Calculated properties

aqueous cleavage of the Si-F bond of Si(OH)3-F by water (helped by NH4⁺), 3 further explicit waters, etchant at 1 mol/L, associative path / r²SCAN-D4/SMD//B3LYP-D4 (remark: this method missed its lab check) / Gibbs energy barrier at 25 °C (largest rise from the reactants or any minimum reached first): 63.5 kJ/mol / log10 of the Eyring rate per bond in s⁻¹ (25 °C, 1 mol/L of etchant): 1.7